r²SCAN+rVV10 gives CsKPo (space group P4/nmm) a nearest-neighbour bond length d(K–Po) of 3.54 Å and a nearest-neighbour bond length d(Cs–Po) of 3.86 Å.
r²SCAN predicts that BaCuF4 (space group Cmc21) has a density of states effective mass for electrons of 17 m0, a conduction-band effective DOS at room temperature of 1.8e+21 cm^-3, an energy distance to the next-lowest conduction band with the same spin orientation of 0.00 eV, a hole mass of 3.2 m0, a density of states effective mass of holes of 9.5 m0 and an effective density of states in the valence band at room temperature of 7.3e+20 cm^-3.